Computed values

According to HISS, an O vacancy with added NH near the a-HfO$_{2}$/a-In$_{2}$O$_{3}$ interface (1.3 Å into the amorphous In2O3 from interface 1) (remark: one site in one model; a metastable level in HSE06; the glass itself may hold the carrier; its depth differs with its charge; the same calculation in HSE06 missed its lab check) has a (+2/+1) charge transition level above the a-In$_{2}$O$_{3}$ VBM of 2.61 eV.